First-principles data

[rev-vdW-DF2 on r2SCAN+rVV10 geometries] Re adatom on free-standing DV-graphene with 4 rim C atoms exchanged for N (remark: the same calculation in r2SCAN+rVV10 missed its lab check): energy at the global minimum site vs. adatom on the pristine sheet = -6.87 eV, energy at the top of the pass-through path measured from the adatom state on the pristine monolayer = -6.78 eV
[HSE06+rVV10 on r2SCAN+rVV10 geometries] one Re atom on free-standing monolayer h-BN with a six-atom hole (one ring) (remark: the same calculation in r2SCAN+rVV10 missed its lab check): energy at the global minimum site vs. adatom on the pristine sheet = -5.96 eV